DFT results

Q: What does PBEsol on HSE06 geometries give for substitutional vanadium on the silicon site in 4H-SiC (4H polytype, charge 0, spin 1/2, on the quasi-cubic site of Si, about Cs symmetry, nucleus: Si with 4 C at 1.87 to 1.89 Å, 3.09 Å from the atom with the most spin, mean of 2 alike, the lower in isotropic coupling's size of 2 such) (remark: a mean over unlike nuclei or directions; not a gapped ground state in this method)?
A: The atomic spin population (Voronoi partitioning) is 0.003 electrons.

Task: estimate the HSE result for the $\mathrm{Mn_{Ga}}$-$\mathrm{F_{N}}$ complex in wurtzite GaN (charge -1, spin 5/2, about C1 symmetry, nucleus: Mn with 3 N at 2.04 to 2.09 Å and 1 F at 2.09 Å, part of the defect and with the most spin).
Answer: atomic spin population (Voronoi partitioning) 4.565 electrons, site-projected net spin of s character (PAW sphere) 0.033 electrons, PAW-sphere p spin population of the atom 0.061 electrons and N$_d$↑ − N$_d$↓ in the atom's PAW sphere 4.314 electrons

Task: estimate the DD-PBE0 on HSE06 geometries result for the $\mathrm{La_{Hf}}$-$\mathrm{C_{O}}$ complex in hafnium zirconium oxide HfZrO$_4$ (No. 7) (polar orthorhombic phase, Hf and Zr in alternate (001) planes, charge 0, spin 1/2, on the O site with 2 Hf and 2 Zr at a mean 2.19 Å, about C1 symmetry, nucleus: Zr with 7 O at 2.00 to 2.58 Å and 1 C at 2.15 Å, 2.15 Å from the atom with the most spin) (remark: this charge is never the stable one).
Answer: atomic spin population (Voronoi partitioning) 0.003 electrons

Task: estimate the HSE result for the $\mathrm{Se_{Si}}$-$\mathrm{Ga_{Si}}$ complex in diamond cubic Si (charge 0, spin 1/2, about C3v symmetry, nucleus: Se with 3 Si at 2.49 Å and 1 Ga at 2.63 Å, part of the defect, 2.49 Å from the atom with the most spin) (remark: probably depends on the cell's size).
Answer: atomic spin population (Voronoi partitioning) 0.035 electrons, site-projected net spin of s character (PAW sphere) 0.038 electrons, PAW-sphere p spin population of the atom -0.013 electrons and N$_d$↑ − N$_d$↓ in the atom's PAW sphere 0.002 electrons

Q: What does r2SCAN on HSE06 geometries give for the $\mathrm{Mn_{i}}$ defect in zinc-blende SiGe (No. 216) (an ordered alloy, charge +1, spin 2, about C3v symmetry, nucleus: Si with 4 Ge at 2.39 to 2.46 Å and 1 Mn at 2.52 Å, 2.52 Å from the atom with the most spin, mean of 3 alike)?
A: The atomic spin population (Voronoi partitioning) is 0.040 electrons.

Task: estimate the HSE result for the $\mathrm{Zr_{Al}}$-$\mathrm{Ca_{Al}}$ complex in wurtzite AlN (charge +1, spin 1/2, about C1 symmetry, nucleus: Ca with 5 N at 2.16 to 2.76 Å, part of the defect, 2.19 Å from the atom with the most spin).
Answer: atomic spin population (Voronoi partitioning) 0.048 electrons, site-projected net spin of s character (PAW sphere) 0.005 electrons, PAW-sphere p spin population of the atom 0.015 electrons and N$_d$↑ − N$_d$↓ in the atom's PAW sphere 0.031 electrons

Q: What does DD-PBE0 on HSE06 geometries give for the $\mathrm{Vac_{O}}$-$\mathrm{Sr_{La}}$ complex in hexagonal La$_2$O$_3$ (charge 0, spin 1/2, on the O site with 6 La at a mean 2.73 Å, about Cs symmetry, nucleus: La with 7 O at 2.36 to 2.72 Å, 6.18 Å from the atom with the most spin)?
A: The atomic spin population (Voronoi partitioning) is 0.001 electrons.

Q: What does DD-PBE0 on HSE06 geometries give for the $\mathrm{F_{O}}$-$\mathrm{Al_{Hf}}$ complex in ferroelectric orthorhombic HfO$_2$ (charge +1, spin 1/2, on the O site with 3 Hf at a mean 2.10 Å, about C1 symmetry, nucleus: Hf with 7 O at 2.08 to 2.24 Å, 3.6 Å from the atom with the most spin) (remark: a lower, rearranged state exists; the electron may be partly the host's own)?
A: The atomic spin population (Voronoi partitioning) is -0.002 electrons.

Q: What does HSE give for the $\mathrm{Zr_{Al}}$-$\mathrm{Ca_{Al}}$ complex in sapphire (Al$_2$O$_3$) (charge -1, spin 1/2, about C3 symmetry, nucleus: Zr with 6 O at 2.07 to 2.14 Å, part of the defect and with the most spin)?
A: The atomic spin population (Voronoi partitioning) is 0.670 electrons, the site-projected net spin of s character (PAW sphere) is 0.062 electrons, the PAW-sphere p spin population of the atom is -0.002 electrons, the N$_d$↑ − N$_d$↓ in the atom's PAW sphere is 0.516 electrons and the f-orbital spin population in the atom's PAW sphere is 0.001 electrons.

Q: What does r2SCAN on HSE06 geometries give for the $\mathrm{H_{i}}$-$\mathrm{F_{O}}$ complex in hafnon (HfSiO$_4$) (charge +1, spin 1/2, about C1 symmetry, nucleus: F with 1 Si at 1.70 Å and 2 Hf at 2.28 to 2.60 Å, part of the defect, 2.01 Å from the atom with the most spin) (remark: this charge is never the stable one)?
A: The atomic spin population (Voronoi partitioning) is 0.058 electrons.

Task: estimate the HSE result for Mg on Ga's site next to interstitial H in zinc-blende GaP (F-43m) (charge -1, spin 1/2, about Cs symmetry, nucleus: Ga with 4 P at 2.35 to 2.36 Å, 3.87 Å from the atom with the most spin) (remark: this charge is never the stable one).
Answer: atomic spin population (Voronoi partitioning) 0.025 electrons, site-projected net spin of s character (PAW sphere) 0.008 electrons, PAW-sphere p spin population of the atom 0.010 electrons and N$_d$↑ − N$_d$↓ in the atom's PAW sphere 0.004 electrons

Task: estimate the r2SCAN on HSE06 geometries result for C on Ge's site next to a vacancy of Ge in diamond-cubic Ge (Fd-3m) (at the measured lattice, charge -3, spin 1/2, about Cs symmetry, nucleus: C with 3 Ge at 1.99 to 2.00 Å, part of the defect and with the most spin).
Answer: atomic spin population (Voronoi partitioning) 0.570 electrons